compound; space group; system; measured; method; remark; result
trigonal AlGa3PSb3; P3m1, No. 156; -; -; DFT-LDA; doubtful: it includes the strain energy of another functional's geometry; energy of formation -0.12 eV/atom
orthorhombic W3TaN4; Amm2, No. 38; -1% biaxial strain parallel to (001); -; DFT (PBE); -; calculated band gap 0.00 eV
tetragonal Ga2Th; I41/amd, No. 141; biaxially strained by +1.6% in the (001) plane, cell otherwise fixed; -; MACE-MPA-0 (machine-learned potential); without LO-TO splitting; top optical phonon 245 cm-1
trigonal Sn4SSe5Te2; P3m1, No. 156; biaxially strained by +3% in the (0001) plane, cell otherwise fixed; -; PBE+D3; -; "density of states within about 0.4 eV of the Fermi level 0.283 states/eV per atom; mean in-plane stress, positive in tension 2.838 GPa"
YAlO3; I4/mcm; -; YAlO3 (perovskite, Pnma): formation enthalpy -1813.4 kJ/mol (298 K); SevenNet-0+D3(BJ) (machine-learned potential); -; energy of formation -3.42 eV/atom
trigonal Sn3VS4Se4; P-3m1, No. 164; -3% uniaxial deformation along [1-100]; -; PBE+D3(BJ); -; mean transverse strain 0.971 %
tetragonal Al2LuLaO6; P4/mmm, No. 123; -; -; DFT (r2SCAN); -; mean electron mass 0.51 m_e
InScN2; P3m1; P3m1 order with 50% unlike pairs; -; DFT-LDA; -; energy relative to the P3m1 order with 25% unlike pairs 21.56 meV/atom